Task: estimate the r2SCAN+rVV10 result for TiW2NiB3 (Cmcm).
Answer: net transport spin polarization along the majority-spin direction 0.0 %, √⟨v_F²⟩ 3.69 10⁵ m/s, minimum plasma frequency over all directions 3.62 eV, resistivity–mean free path product 13.5 10⁻¹⁶ Ω m², ρ_0λ along the optimal transport axis 12.7 10⁻¹⁶ Ω m² and ρλ along the worst axis 14.6 10⁻¹⁶ Ω m²

Task: estimate the r2SCAN+rVV10 result for SnI2 (#164).
Answer: mass density 5.07 g/cm³, signed distance to the hull of all other phases (positive above) -187 meV per atom and crystal binding energy relative to isolated atoms 2.65 eV per atom
Experiment gives SnI2 (C2/m) a cohesive energy of 2.27 eV per atom (heats of formation). Experiment gives SnI2 (monoclinic, C2/m) a density of 5.28 g/cm³.

Q: What does DFT-r2SCAN give for ordered K0.5Li0.5InSb (#156)?
A: The volume per atom is 31.4 Å^3/atom.

Q: What does AMSET (r2SCAN's bands fitted to HSE06's, with spin-orbit coupling) give for Hg3AsS4Cl (#186) (temperature: 300, bands: hse06, carriers: electrons, doping: 19)?
A: The AMSET-predicted Seebeck coefficient α at 300 K for 10¹⁹ cm⁻³ electron doping is -213 uV/K, the AMSET-calculated power factor (PF) at 300 K, maximised over electron concentration is 10.4 μW/(cm K²) and the peak n-type ZT at 300 K with an assumed lattice thermal conductivity is 0.23.

Q: What does r2SCAN, of the electrons alone give for HgBr (#139)?
A: The birefringence is 0.742 and the index of refraction is 2.412.
When it is measured, the refractive index is 2.12 (β, tetragonal, in the basal plane).

Task: estimate the r2SCAN with the coupling to phonons result for SrAcTl2 (#38).
Answer: linear specific heat coefficient at the r2SCAN level 9.69 mJ/(mol K²)

Q: What does DFT-HSE06 give for α-BaZn2As2 (#62)?
A: The magnetic moment is 0.00 Bohr magnetons per atom.

Task: estimate the DFT-r2SCAN result for Pb(HCO2)2 (#42).
Answer: volume per atom 15.0 Å^3/atom

Q: What does DFT-PBEsol give for ZrNb3Al2C2 (#156)?
A: The theoretical energy gap is 0.00 eV.

Task: estimate the r2SCAN, of the electrons alone, at long wavelengths result for LiSr3SbO6 (#167).
Answer: index of refraction 1.848 and birefringence 0.021

Q: What does DFT-PBE give for ordered KI0.5Cl1.5 (#166)?
A: The magnetic moment is 0.00 Bohr magnetons per atom.

Q: What does DFT-HSE06 give for Al4As2O9 (#55)?
A: The theoretical minimum direct band gap is 5.31 eV.

Task: estimate the PBEsol, for the best-conducting or the mean polarisation result for SrNiCuSi (R3m) (wavelength: 633, thickness: 10).
Answer: lowest plasmon energy (best-conducting or mean polarization) 12.85 eV

Q: What does r2SCAN+D4 give for Li2HfCl6 (R-3)?
A: The theoretical energy gap is 4.58 eV.

Task: estimate the DFT-r2SCAN result for B2 MgTl (Pm-3m).
Answer: mass density 7.93 g/cm³, signed distance to the hull of all other phases (positive above) 12 meV per atom, crystal binding energy relative to isolated atoms 1.93 eV per atom and density of states at the Fermi energy 0.34 per eV per atom

Q: What does r2SCAN, for the best-conducting or the mean polarisation give for Sc4Se4S (#87) (remark: above a zero of ε1 at 1.40 eV that is too damped to count)?
A: The lowest plasmon energy (best-conducting or mean polarization) is 10.46 eV.

Q: What does r2SCAN+rVV10 give for Tl2Pb2O3 (#199)?
A: The mass density is 8.82 g/cm³, the signed distance to the hull of all other phases (positive above) is 80 meV per atom and the crystal binding energy relative to isolated atoms is 3.72 eV per atom.

Task: estimate the r2SCAN+rVV10 result for NaSrBi (#194).
Answer: volume per atom 33.0 Å^3/atom

Q: What does r2SCAN+rVV10 give for PdZrCl6 (#12)?
A: The volume per atom is 25.2 Å^3/atom.

Q: What does r2SCAN+rVV10 give for defect chalcopyrite CdAl2S4?
A: The formation enthalpy is -1.15 eV per atom.

Task: estimate the r2SCAN, averaged at 300 K result for TlSeH (#129).
Answer: mean hole effective mass m_h* 0.40 m₀

Q: What does DFT-r2SCAN give for Be3Zn2SiP2 (Imm2)?
A: The volume per atom is 14.9 Å^3/atom.

Task: estimate the DFT-r2SCAN result for Mg2Pd2Sn (#166).
Answer: mass density 7.28 g/cm³, signed distance to the hull of all other phases (positive above) 55 meV per atom, crystal binding energy relative to isolated atoms 3.54 eV per atom and density of states at the Fermi energy 0.32 per eV per atom

Q: What does r2SCAN+rVV10 give for SrTiCl6 (#1)?
A: The mass density is 2.75 g/cm³ and the crystal binding energy relative to isolated atoms is 4.09 eV per atom.

Q: What does r2SCAN+rVV10 give for K2NiTe (Cmcm) (remark: without LO-TO splitting)?
A: The highest-frequency Γ mode without LO–TO splitting is 252 1/cm.

Q: What does r2SCAN+rVV10 give for CaCuGa (#62)?
A: The formation enthalpy is -0.38 eV per atom.

Q: What does r2SCAN+rVV10 give for SrBe2N2 (#140)?
A: The mass density is 3.78 g/cm³, the signed distance to the hull of all other phases (positive above) is -121 meV per atom and the crystal binding energy relative to isolated atoms is 5.13 eV per atom.

Q: What does DFT-r2SCAN give for Y3Ni2Ru4Sn5 (#71)?
A: The magnetic moment is 0.00 Bohr magnetons per atom.

Task: estimate the DFT-r2SCAN result for Lu2ScIn (#123).
Answer: formation enthalpy -0.31 eV per atom

Q: What does DFT-HSE06 give for Rb2LiBiF6 (#123)?
A: The theoretical minimum direct band gap is 5.85 eV, the mass density is 4.89 g/cm³ and the signed distance to the hull of all other phases (positive above) is 97 meV per atom.

Q: What does r2SCAN+rVV10 give for Na5CaSnSb (R3m)?
A: The theoretical energy gap is 0.50 eV.

Q: What does DFT-r2SCAN give for ordered CuGa0.5Al0.5S2 (#82) (remark: without LO-TO splitting)?
A: The highest-frequency Γ mode without LO–TO splitting is 437 1/cm.